Computed values

- wurtzite aluminium nitride, (Zr_Al + Hf_Al) complex, charge 0, spin 1, about Cs symmetry, nucleus: Al with 4 N at 1.82 to 1.90 Å, 3.22 Å from the atom with the most spin, mean of 2 alike: PBEsol on HSE06 geometries (remark: the ground state is unsure; the isotropic part lacks core polarization) ²⁷Al Fermi contact coupling A_iso 14.9 MHz, axial part b of the aluminum-27 hyperfine interaction (A∥ = A_iso + 2b) 0.94 MHz